Within optB88-vdW, Zr$_{2}$In$_{9}$ intermetallic (space group #164) is found to have a density of states within about 0.4 eV of the Fermi level of 0.456 states/eV per atom. The (0001) surface of Cu3Zn (space group P63/mmc) (8.4 Å film) was studied in GGA-PBEsol, where its work function equals 4.93 eV. The Pb$_{Ga}$ defect (next to 2 As and 2 Sb) in ordered GaAs$_{0.25}$Sb$_{0.75}$ (space group #115) (1 in every 16 substituted) was studied in r²SCAN (remark: doubtful), where its substitution energy equals 1.23 eV. A (001) film of YScSb2 (about 8 Å thick ({110} on the underlying cubic axes), with As for the outermost Sb) was studied in r²SCAN, where its electron affinity equals 3.43 eV.